Computed values

* KHf2(PO4)3(01-12) surface (R-3c), against: SiC: band alignment in DD-RSH-CAM (as a correction to r2SCAN) barrier for electrons from cubic SiC by DD-RSH-CAM 3.57 eV, barrier for holes from cubic SiC by DD-RSH-CAM 3.78 eV, limiting barrier from cubic SiC by DD-RSH-CAM 3.57 eV